Calculations on OH-covered m-HfO2(001) with 7.6 nm⁻² bridge-bonded OH, after one-for-one Br-for-OH exchange of 1.9 OH nm⁻² (1.05 nm² cell) with r2SCAN+rVV10 (remark: from a provisional projection) yield a mean Br-Hf ICOHP for added Br bonded to 1 Hf of -3.66 eV and an ICOBI_avg (Br–Hf) for added Br with 1 Br–Hf bonds of 0.66.